Simulation summary

Task: estimate the rev-vdW-DF2 result for lead at the indium position (Pb_In) in InGa2AlP4 (space group Pm) (1/4 substitution) (remark: doubtful: it includes the strain energy of another functional's geometry).
Answer: substitution energy 1.67 eV

Q: What does r²SCAN-L give for Sc substituting for Ta in TaCo2Cu (space group Fm-3m) (1 in 8) (remark: doubtful: it includes the strain energy of another functional's geometry)?
A: The substitution energy is 0.24 eV.